DFT results

[transition-state theory on rev-vdW-DF2//r2SCAN+rVV10 (no better than guessing on published processes)] bare Cu(111) versus hydroxylated monoclinic ZrO2(-111), with 4.5 bridging OH per nm², initial uptake of tetrakis(dimethylamido)zirconium after the inhibitor (dimethylamino)trimethylsilane (100 Pa; a full layer wherever it stays), precursor supplied at 10 Pa (remark: this method missed its lab check on sticking probabilities; first steps on ideal surfaces, not a film's selectivity; this approach missed its lab check on selectivity): log10 of the ratio of the uptake rate on Cu(111) to that on ZrO2 at 150 °C = 50.2